Calculated properties

According to HSE06, trigonal LuZnON in P3m1 has a calculated minimum vertical gap between the valence and conduction bands of 3.16 eV.
According to PBE, rhombohedral RbYO2 in R-3m has a heat of formation of -2.7 eV per atom.
According to G₀W₀@r2SCAN (with r2SCAN's spin-orbit coupling added), rhombohedral NaTlO2 in R-3m has a calculated minimum direct band gap (G0W0+SOC) of 2.09 eV and a calculated Eg,dir − Eg (G0W0+SOC) of 0.12 eV.
According to r2SCAN+rVV10, orthorhombic Cs2AgBi in Cmcm has a mean atomic volume of 43 Å^3/atom.